DFT results

Mn replacing Si at the (101) twin boundary in C54-phase TiSi$_{2}$ (1 solute atom per 0.80 nm², axes chosen with a < b < c) was studied in RPBE (remark: not checked against measurements), where its energy of the solute at its most stable segregation site minus that on a substitutional site in bulk TiSi$_{2}$ equals -0.75 eV.
Within r2SCAN molecular dynamics, one impact of a neutral 50 eV Ar atom on p(2×1)-O/Mo(110) with O at 0.5 ML in 3-fold hollow sites (incident at 30° from the normal, on a line that passes 0.18 Å from Mo at the top and 1.82 Å from O 1.1 Å above the top, slab at 0 K, depths below the host's highest atom, negative above it) (remark: one trajectory, not a mean) is found to have a projectile KE after 0.8 fs of 50.02 eV, a projectile KE after 5 fs of 49.98 eV, a projectile KE after 9.2 fs of 49.89 eV, a projectile KE after 13.4 fs of 49.42 eV, a projectile KE after 17.6 fs of 46.93 eV and a projectile KE after 22.8 fs of 21.23 eV.
TaN (P-62m) (ε-phase, [10-10] tension, all other stress components relaxed) was studied in r²SCAN, where its true tensile stress at 1% strain equals 4.54 GPa, its true tensile stress at 2.5% strain equals 11.0 GPa, its true tensile stress at 5% strain equals 20.8 GPa, its true tensile stress at 7.5% strain equals 29.4 GPa, its true tensile stress at 10% strain equals 36.7 GPa and its true tensile stress at 12.5% strain equals 42.6 GPa.
The band of the Hf-Cl stretch of Cl bonded to Hf (mixed with the motion of the slab's own bonds; 3 modes per cell) at the reacting site after the step Al-O-H* + HfCl4 → Al-O-HfCl3* + HCl (earlier: AlMe3 monomer binds at O-H and loses Me as CH4, then H2O replaces the grafted group's Me with OH, releasing CH4 (twice)) on α-cristobalite SiO2(101) with 4.9 single silanols per nm² (1.6 nm² cell) was studied in r2SCAN+rVV10 (remark: such values missed their lab check in r2SCAN+rVV10; the product may have lower forms; less sure, as it couples to atoms that were held), where its minimum harmonic wavenumber among the band's modes equals 353 cm⁻¹, its max. harmonic freq. in the band equals 384 cm⁻¹, its harmonic vibrational frequency for an electric field normal to the surface equals 380 cm⁻¹ and its harmonic vibrational frequency (E ∥ surface) equals 357 cm⁻¹.
Zr–O bond breaking mediated by two HF in the ZrO$_{2}$ model compound Zr(OH)$_{3}$-OZr(OH)$_{3}$ in water (3 extra explicit H2O, [etchant] = 1 M (pre-associated), not the lowest path found, metal first coordinates the incoming group) was studied in ωB97M-V/C-PCM//B3LYP-D4 (remark: this method missed its lab check; the metal has fewer neighbors than in many solids, so may react far more easily than its film; the metal may hold too few waters; ωB97M-V's barriers on metals are below measured ones; forms with a further bridge, which can be much lower, were left out), where its largest free energy barrier at 25 °C measured from the reactants or any preceding minimum equals 66.5 kJ mol⁻¹.
The reaction O-H* + InMe3 → O-InMe2* + CH4 (first ligand exchange) on wurtzite ZnO(10-10), hydroxylated with 3.0 nm⁻² terminal OH, 3.0 nm⁻² bridging OH and 3.0 nm⁻² H$_{2}$O (1.34 nm² supercell) was studied in r2SCAN+rVV10, where its new In-O bond length in the product equals 2.24 Å.
Ca on Zr's site next to Ge on Zr's site in monoclinic ZrO2 (P21/c) (in its lowest form at each charge) was studied in DD-r2SCAN (remark: the pair may not be bound; its two charges lie on unlike sites or axes; not checked against measurements), where its (-2/-4) level relative to the valence band maximum equals 4.74 eV, its ∂(ε(-2/-4) − E$_{VBM}$)/∂P equals 49 meV/GPa and its pressure dependence of the (-2/-4) level depth below E$_{C}$, d(E$_{C}$ − E$_{T}$)/dP equals -47 meV/GPa.
R3m InGaZnO$_{4}$ with 11.1% of the Ga atoms replaced by La (1.4×10²¹ cm⁻³) (layered Ga/Zn ordering, periodically repeated neutral impurities, r2SCAN lattice of the pure host crystal, spin-orbit coupling not included) was studied in HSE06 on r2SCAN geometries (remark: this method missed its lab check), where its calculated energy gap change due to doping, between the band edges of host character equals 0.110 eV.
Within rev-vdW-DF2, a bilayer of H-WSeTe (Se-W-Te from the bottom) on H-WSeTe (Te-W-Se from the bottom) in AbA BaB stacking (sites lettered from the bottom, anions in capitals) (remark: not checked against measurements; sensitive to the choice of valence shells) is found to have a distance from the top atomic plane of the lower layer to the bottom atomic plane of the upper layer of 3.141 Å.
B-site Cu in zinc-blende BN (charge +1, spin 3/2, about Td symmetry, nucleus: Cu with 4 N at 1.80 Å, part of the defect and with the most spin) was studied in HSE06 (remark: not checked against measurements), where its nuclear quadrupole coupling constant e²qQ/h of ⁶³Cu equals 0.00 MHz.
The 12 non-hydroxyl O atoms (those within 4 Å of the defect) at interstitial H (charge +1; as a hydroxyl; nearest metals In at 2.5 Å, In at 2.5 Å, In at 2.6 Å, In at 2.9 Å and Ga at 3.0 Å) in amorphous InGaO_x (In/Ga = 2/1) was studied in r²SCAN (remark: not checked against measurements; a learned potential made the glass; without the cell's charged background, about 0.2 eV higher per unit of positive charge), where its initial-state ⟨E$_{B}$(defect) − E$_{B}$(no defect)⟩ for the O 1s level of the same atoms equals 0.07 eV.
Within HSE06 on r2SCAN geometries, an In atom (bonded to 6 O; 3.13 Å from the defect) at an O vacancy holding one H (charge -1; as H on metal; the missing O was bonded to 1 In and 3 Zn; nearest metals In at 1.5 Å, Zn at 1.8 Å, Zn at 1.9 Å, Zn at 2.2 Å and In at 3.3 Å) in amorphous In-Zn oxide (In:Zn = 1:3) (remark: such values missed their lab check, which had only other elements; a learned potential made the glass; it may ionize in a larger cell; metals trap two of the electrons, and in HSE06 such forms are almost never as stable as charge +1) is found to have a ¹¹⁵In quadrupolar coupling constant C_Q of 159 MHz.
A freestanding 1.09 nm (112) film of NbP (I4$_{1}$md) (asymmetric slab of 10 atomic layers, ordered H adlayer (3.4 atoms/nm²) on the Nb-terminated top surface) was studied in r²SCAN (remark: not checked against measurements; magnetic here, unlike the bulk, perhaps spuriously), where its surface binding energy per adsorbed H atom with respect to ½ H$_{2}$ (negative if favourable, not ZPE-corrected) equals -0.89 eV.
Within transition-state theory on r2SCAN+rVV10, the reaction Hf-O + CH3OH → Hf-OCH3 + H-O of one molecule with one Hf-O bond in amorphous HfSiO4 (at one 1.98 Å bond picked for a low transition state, with the attacked Hf bonded to 6 O, and the leaving O to 1 Si and 1 Hf at an angle of 142° to the bond) (remark: not checked against measurements; a learned potential made the glass; other bonds change too; the search is unsure in glasses with a metal; the attacked bond doesn't fully break; a higher saddle may lie on the way; no tunnelling or back reaction) is found to have a base-10 logarithm of the unimolecular rate constant in s⁻¹ for reaction of the pre-reactive complex at 400 °C of 10.7, a log10 of the number of reactions per bond per second at 400 °C when equilibrated with the gas at 1 bar of 7.4, a base-10 logarithm of the unimolecular rate constant in s⁻¹ for reaction of the pre-reactive complex at 900 °C of 11.6 and a log10 of the number of reactions per bond per second at 900 °C when equilibrated with the gas at 1 bar of 5.6.
Si in place of Hf at the 180° domain wall on (010) in polar orthorhombic (Pca21) HfO2 (with the tetragonal pattern reversed and the polar layers in register, which is locally Pbca, at -2% biaxial strain across the polar axis, charge 0, defect at (0, 0, 0) of the non-polar parent's cell, one defect per 52 Å² of wall, wall moving with oxygen crossing the cation plane) was studied in LDA on r2SCAN+rVV10 geometries (remark: not checked against measurements; a lower path may be missing), where its energy barrier for the domain wall to step through the defect in the easier direction equals 0.383 eV, its activation energy for the domain wall to step through the defect (harder direction) equals 0.696 eV, its E$_{a}$ for domain-wall motion past the defect (overall, easy direction) equals 1.045 eV and its overall DW propagation barrier across the defect site (harder direction) equals 1.061 eV.
Within rev-vdW-DF2, CH3CH2CH2CH3 adsorbed on Ir(100) (remark: this method missed its lab check) is found to have an adsorption energy ΔE$_{ads}$ (exothermic negative) of -0.57 eV and a ΔE$_{f}$ [CH$_{4}$(g)/H$_{2}$(g) reference] of 1.39 eV.
S on N's site next to a vacancy of Al in wurtzite AlN (P63mc) (charge 0, spin 1, about Cs symmetry, nucleus: S with 3 Al at 2.25 Å, part of the defect, 2.98 Å from the atom with the most spin) was studied in DD-PBE0 on HSE06 geometries (remark: the isotropic part lacks core polarization), where its ³³S Fermi contact hyperfine coupling equals 26.6 MHz and its ³³S anisotropic hf interaction constant b (A$_{parallel}$ = a$_{iso}$ + 2b) equals 3.19 MHz.
Within r²SCAN, an H atom (neighbours Ga at 1.57 Å (which has 3 O); nearest O at 2.26 and 2.42 Å) at an O vacancy with one H 2.5 Å away (charge 0; as H on metal; the missing O was bonded to 2 Ga and 1 Zn; the metals nearest to the vacant site are Ga at 1.7 Å, Ga at 1.8 Å, Zn at 2.4 Å, Ga at 2.9 Å and Ga at 3.1 Å) in amorphous GaZnO_x (Ga/Zn = 5/1) (remark: a learned potential made the glass; this form is never the stable one in HSE06) is found to have a s-projected atomic spin population (PAW sphere) of 0.001 electrons.
Within PBEsol ΔSCF on r2SCAN+rVV10 geometries, a surface Hf atom (bonded to 7 O and H; 2.0 Å below the adsorbate-free surface's top heavy atom) beside intact adsorbed SiH3(NEt2) on OH-terminated m-HfO$_{2}$(-111) (terminal OH: 2.3 nm⁻², bridging OH: 2.3 nm⁻²) (adsorbed at an areal density of 0.76/nm²) (remark: its lab check passed, but had no case like this; its calibration, in a metal, may not carry over; less sure for a transition metal in a compound) is found to have a Hf 4f7/2 binding energy (referenced to the vacuum level of the adsorbate-free surface, calibrated to one measured line) of 21.03 eV.
the reaction Ni(EtCp)2* → Ni(EtCp)* + (EtCp)* on Ni/Si-terminated NiSi(111) precovered with 3.9 CH3 per nm² (supercell area of 1.54 nm²) was studied in rev-vdW-DF2 (remark: this method missed its lab check on clean surfaces' barriers; a lower path may have been missed; DFT didn't follow the whole path), where its E$_{a}$ from the adsorbed reactant equals 1.23 eV.
the P21/c monoclinic phase of Hf$_{0.5}$Zr$_{0.5}$O$_{2}$ with Al dopants on 12.5% of cation sites and Mo co-dopants on 6.25% (fully relaxed, single Hf$_{13}$Zr$_{13}$Al$_{4}$Mo$_{2}$O$_{64}$ SQS) was studied in PBEsol, where its mean static dielectric constant at fixed strain equals 23.0, its minimum principal static dielectric constant (clamped, constant strain) equals 16.4, its intermediate principal value of the clamped static dielectric tensor equals 21.4 and its highest principal static relative permittivity at constant strain equals 31.3.
Within HSE06 on r2SCAN geometries, heavily Te-doped GaAlAs$_{2}$ (P-4m2) with 3.12% substitution on the As sublattice (6.8×10²⁰ cm⁻³) (ordered alloy, periodically repeated neutral dopants, lattice constants fixed at the undoped r2SCAN values, no SOC) (remark: not checked against measurements; the sampled k-points may miss some valleys) is found to have an electron Fermi energy (E$_{F}$ − E$_{c}$) with the donors replaced by host atoms and their electrons compensated by jellium of 0.395 eV.
the transition-state structure for O diffusing into TiSi(210) (Si/Ti termination) (axes b < c < a, the most weakly bound atom of an adsorbed layer of 5.1 O atoms/nm² (5 per cell), with the others left on the surface, between its most stable site on the surface and that up to 2.15 Å deep) was studied in rev-vdW-DF2 (remark: the saddle leads to a state with a displaced host atom), where its ν$_{⊥}$(O) (lower of two modes perpendicular to the path, fixed host) equals 475 cm⁻¹ and its higher of the two O vibrational frequencies perpendicular to the path (host atoms fixed) equals 512 cm⁻¹.
Within HSE06 at r2SCAN's lattice, H at an interstitial site paired with Sr-site Na in tetragonal SrTiO$_{3}$ (charge 0, C1 but nearly Cs symmetry, local vibrational mode: the only one, mainly a stretch of O-H) (remark: the perfect host has unstable modes in r2SCAN) is found to have an ω$_{harm}$ of 3820 cm⁻¹.
Within r2SCAN on HSE06 geometries, In-site Au in zinc-blende InP (charge +1, spin 3/2, about Td symmetry, nucleus: P with 1 Au at 2.45 Å and 3 In at 2.58 Å, 2.45 Å from the atom with the most spin, mean of 4 alike) (remark: the ground state is unsure; the isotropic part lacks core polarization) is found to have an isotropic ³¹P hyperfine coupling constant of 68.3 MHz and an axial hyperfine parameter b of phosphorus-31 (with A∥ = a + 2b) of 23.4 MHz.
Ba-doped polar orthorhombic Hf$_{0.5}$Zr$_{0.5}$O$_{2}$ (Pca2₁) with Ba on 6.25% of cation sites and charge-compensating vacancies on 3.12% of O sites (on a (001) polar-phase template at +2% epitaxial strain, in its own energetically favored orientation, one Hf$_{15}$Zr$_{15}$Ba$_{2}$O$_{62}$ quasirandom configuration) was studied in LDA (remark: not checked against measurements), where its calculated band gap E$_{g}$ (counting any defect levels) equals 3.70 eV.
The reaction Ga-O + HCl → Ga-Cl + H-O of one molecule with one Ga-O bond in amorphous InGaZnO4 (at one 1.91 Å bond picked for a low transition state and for a low product, with the attacked Ga bonded to 5 O, and the leaving O to 3 Ga at angles of 125° and 131° to the bond, before the molecule comes) was studied in r2SCAN+rVV10 (remark: a learned potential made the glass), where its partial charge of the attacked gallium from Bader analysis equals 1.95 e and its Bader charge of the leaving oxygen equals -1.31 e.
H at an interstitial site paired with Ge-site As in rutile GeO$_{2}$ (P4$_{2}$/mnm) (charge +1, spin 1/2, about C1 symmetry, nucleus: O with 2 Ge at 1.88 to 1.89 Å and 1 As at 1.92 Å, 1.92 Å from the atom with the most spin) was studied in HSE06 (remark: this charge is never the stable one), where its atomic p spin population ρ$_{p}$ (PAW sphere) equals 0.068 electrons.
Within RPBE on r2SCAN geometries, K on Zr's site in ZrSi2 (Cmcm) (remark: not checked against measurements) is found to have a K impurity formation energy, referenced to bulk K and bulk Zr of 5.16 eV.
Within rev-vdW-DF2, the band of the scissor of CH2 bonded to C and N (mixed with the antisymmetric deformation of CH3 bonded to C; 2 modes per cell) at the reacting site after the step Si-H* + Hf(NEtMe)4 → Si-Hf(NEtMe)3* + HNEtMe on fully H-covered Si(111) surface (one terminal H per first-layer Si) (1.2 nm² surface cell) (remark: not checked against measurements; the product may have lower forms) is found to have an integrated IR absorption intensity per cell, polarised along the surface normal of 0.7 km/mol.
Within r²SCAN, Ru at the Σ9 (114)[1-10] symmetric tilt grain boundary in bcc W (substituting for W, 2.35 solute atoms per nm²) is found to have a shortest Ru-W contact of 2.51 Å, a Bader charge of the Ru solute of -1.03 e and an expansion normal to the boundary relative to the clean boundary of -0.09 Å.
Within DD-PBE0 on HSE06 geometries, La-site Y paired with La-site Al in hexagonal La$_{2}$O$_{3}$ (P-3m1) (charge -1, spin 1/2, about Cs symmetry, nucleus: La with 7 O at 2.34 to 2.74 Å, 3.98 Å from the atom with the most spin, mean of 2 alike) (remark: the isotropic part lacks core polarization) is found to have an isotropic part of the ¹³⁹La hyperfine tensor of 21.6 MHz and a lanthanum-139 axial hyperfine parameter b (with A∥ = a + 2b) of -0.39 MHz.